Crystal; Case; Functional; Remark; Result
hydroxylated (101) face of α-cristobalite SiO2 with 4.9 OH nm⁻² present as single silanols; "band of the O-H stretch of OH bonded to Hf (the 3rd highest in wavenumber of 3 such; one mode per cell) at the reacting site before the step Hf-O-H* + SiMe3(NMe2) → Hf-O-SiMe3* + HNMe2 (earlier: HfCl4 binds at O-H and loses Cl as HCl, then H2O replaces the grafted group's Cl with OH, releasing HCl (three times)), 1.6 nm² cell"; rev-vdW-DF2; such values missed their lab check in r2SCAN+rVV10; harmonic vibrational frequency 3683 cm^-1
Si(001)-(2×1):H surface (termination intact outside the sites involved); band of the symmetric Ge-H stretch of GeH3 bonded to Ge (one mode per cell) at the reacting site after the step Ge2H6(g) → Ge2H5* + H* (at the two atoms of one dimer (bare Si and bare Ge)), 2.4 nm² cell; PBEsol; the product may have lower forms; harmonic vibrational frequency 2046 cm^-1
hydroxylated monoclinic HfO2(-111), with 2.3 terminal OH and 2.3 bridging OH per nm²; band of the symmetric C-H stretch of CH3 bonded to S (one mode per cell) at the reacting site after the step OH* + MeSO3H → O3SMe* + H2O, 1.3 nm² cell; r2SCAN+rVV10; "such values missed their lab check in r2SCAN+rVV10; the product may have lower forms"; "harmonic vibrational frequency 3052 cm^-1; ν_anh (Morse estimate) 2927 cm^-1; harmonic vibrational frequency upon H-to-D isotopic substitution 2185 cm^-1"